First-principles data

HfTaAu intermetallic in P4/nmm by r2SCAN meta-GGA → nearest neighbours (Ta–Ta) 2.83 Å, nearest neighbours (Hf–Au) 2.84 Å
americium titanium oxide (Am$_2$TiO$_4$) in I4/mmm by r2SCAN+U → electrons per atom (filled shells, Am 6d) 1.0, band centre from the Fermi level (filled shells, Am 6d) -5.28 eV, electrons per atom (filled shells, Am 5f) 6.7, band centre from the Fermi level (filled shells, Am 5f) -0.49 eV, electrons per atom (filled shells, Ti 3d) 2.0, band centre from the Fermi level (filled shells, Ti 3d) -5.45 eV
C$_{30}$H$_{28}$N$_2$O$_4$S$_4$ in P$\bar{1}$ by r2SCAN+rVV10 → distance to the next valence band 0.83 eV
chromium tungsten fluoride (Cr$_4$WF$_{12}$) in I4/mmm by r2SCAN+U → gap slope with pressure -34.2 meV/GPa, calculated gap slope with log volume 2.09 eV, calculated least direct gap slope with log volume 2.03 eV, log moment slope with log volume 0.02, hydrostatic bulk modulus 61.2 GPa
Y$_4$As$_2$PTe in P2/m by r2SCAN+rVV10 → interband ε2 (3 eV) 9.6, interband ε2 (5 eV) 9.6
tantalum gallium phosphide (Ta$_4$GaP) in P4/mcc by r2SCAN meta-GGA → mean Bader basin volume (Ta) 16.2 Å³, mean Bader basin volume (Ga) 16.3 Å³, mean Bader basin volume (P) 15.6 Å³
Ta$_2$WCu intermetallic in P4/mmm by r2SCAN meta-GGA → volume 15.9 Å³/atom
barium iron oxide (Ba$_2$Fe$_7$O$_{18}$) in P$\bar{1}$ by r2SCAN+U → energy above hull 142 meV/atom, density 5.33 g/cm³
CsCl-type LuMg by r2SCAN meta-GGA → electrons per atom (filled shells, Lu 5d) 2.5, band centre from the Fermi level (filled shells, Lu 5d) -1.29 eV, electrons per atom (filled shells, Lu 4f) 14, band centre from the Fermi level (filled shells, Lu 4f) -5.36 eV
NaW$_2$O$_5$(AsO$_4$) in P2$_1$2$_1$2$_1$ by r2SCAN meta-GGA → calculated least direct gap 2.31 eV, calculated band gap with spin-orbit coupling 2.29 eV
MnCu$_4$Zn$_{15}$ intermetallic in P4/mmm by r2SCAN meta-GGA → magnetisation 0.14 T, spin polarisation at Fermi level -12 %
C$_5$H$_5$BrClN in Pca2$_1$ by r2SCAN+rVV10 → mean Bader basin volume (C) 10.3 Å³, mean Bader basin volume (H) 5.1 Å³, mean Bader basin volume (N) 12.8 Å³, mean Bader basin volume (Br) 33.2 Å³, mean Bader basin volume (Cl) 35.9 Å³